thermal ALD of cobalt films on Co(0001) from Co(CH$_2$CHCH$_2$)(CO)$_3$, with NH$_3$ as the second reactant, doses: 10 Pa for 2 s then 100 Pa for 10 s, with 5 s purges; a mean-field microkinetic model on rev-vdW-DF2 (worse than guessing on published processes) (remark: this model missed its lab check; may miss an oxide, with no Hubbard U; the model has no sink for the precursor's carbon, so any that stays limits growth; saturation is unsure, as dense layers rebuild the surface; self-limited growth, with solid C favoured); net GPC (Co, 400 °C) 11 atoms/nm²